Calculated properties

ωB97M-V//r2SCAN+rVV10 gives the reaction [C4H9O3P]H* + Ru(EtCp)2 → [C4H9O3P]Ru(EtCp)* + EtCpH (Ru(EtCp)2 = bis(ethylcyclopentadienyl)ruthenium) at a full inhibitor layer of butylphosphonic acid (bound by BuPO3H2 + OH* → PC4H10O3* + H2O; 3.4 per nm²) on OH-terminated amorphous SiO$_{2}$ (4.1 OH nm⁻²) (1.45 nm² supercell) (remark: not checked against measurements; from a constrained structure, not a true saddle; one patch of a glass that a learned potential made; the slab has a lower form) an E$_{TS}$ relative to the separated reactants of 2.12 eV and a surface reaction barrier starting from the adsorbed state of 3.10 eV.
RPBE//r2SCAN+rVV10 gives m-HfO$_{2}$(001) with 7.6 bridging OH nm⁻², after Br substitution of 7.6 OH nm⁻² (1.05 nm² surface cell) a vacuum-level shift ΔE$_{vac}$ from the unmodified surface, with the slab-interior potential as reference of 1.22 eV.